Ga2AlNAs2 (Imm2, #44), +2.25% axial strain in the [100] direction by r²SCAN → strain energy per atom 4.676 meV atom⁻¹, uniaxial stress (tension positive) 3.657 GPa
ordered Sr2.5Ca0.5Ag2Li (C2/m, #12) by LDA → V/N 27.3 Å³/atom
wurtzite BeS, at 16 GPa by PBEsol on HSE06 bands with spin–orbit coupling → isotropically averaged hole mobility (T = 300 K) 347.3 cm²/Vs, basal-plane hole mobility at 300 K 398.6 cm²/Vs, mobility of holes in the c direction at 300 K 244.9 cm²/Vs
SbP3 (R3, #146) by LDA (remark: doubtful) → ⟨ε∞⟩ 21.45, direction-averaged n(0) 4.632
tetragonal SrC2 (I4/mmm, #139), -2.4% (110) biaxial strain by vdW-DF-cx → computed smallest direct gap 2.175 eV
Zn2BeS2Te (P3m1, #156) by PBEsol on HSE06 bands with spin–orbit coupling → one-third of the trace of the electron mobility tensor at 300 K 362.9 cm²/Vs, basal-plane electron mobility at 300 K 345.4 cm²/Vs, c-axis electron mobility at 300 K 397.8 cm²/Vs, isotropically averaged hole mobility (T = 300 K) 121.9 cm²/Vs, basal-plane hole mobility at 300 K 180.2 cm²/Vs, mobility of holes in the c direction at 300 K 5.460 cm²/Vs
GaCuSe2 (P3m1, #156) by LDA → ΔEf -0.38 eV per atom; vs experimental value: GaCuSe2 (I-42d): formation enthalpy = -316.6 kJ/mol
HfRhCuSn (F-43m) by LDA (remark: without LO-TO splitting) → highest-frequency Γ mode without LO–TO splitting 170 cm-1
CoC2N2S2 (C2/m, #12) by optB88-vdW+U → net spin moment 0.43 μ_B/atom
SnPdNi (I4/mmm, #139) by vdW-DF3-opt1 → V/N 15.9 Å³/atom
ordered TaNbGe0.5Si0.5 (P4mm, #99) by HSE → ΔEf -0.47 eV per atom
ordered In0.8Ga0.2As0.2Sb0.8 (R3m, #160), at 4.5 GPa by LDA → density of electronic states g(E) within roughly 0.2 eV on either side of the Fermi level 0.042 states/eV per atom